- bare Ru(0001) as against amorphous SiO₂ with 4.1 × 10¹⁴ OH/cm², initial uptake of pentakis(dimethylamido)tantalum after the inhibitor acetic acid (100 Pa; a layer with a one-molecule gap in each cell wherever it stays), precursor pressure at the surface 10 Pa: transition-state theory on optB88-vdW//r2SCAN+rVV10 (no better than guessing on published processes) (remark: r2SCAN+rVV10 missed its lab check on sticking probabilities; first steps on ideal surfaces, not a film's selectivity; one patch of a glass that a learned potential made; the slab has a lower form; this approach missed its lab check on selectivity; uptake on Ru(0001) is rough; uptake on SiO2 is rough) log10 of the uptake rate on Ru(0001) over that on SiO2 (150 °C) -23.5